hybrid DFT (HSE06) predicts that cubic Cs2KMoF6 (space group Fm-3m, no. 225) has a maximum zone-centre vibrational frequency of the computational cell of 523.5 cm-1.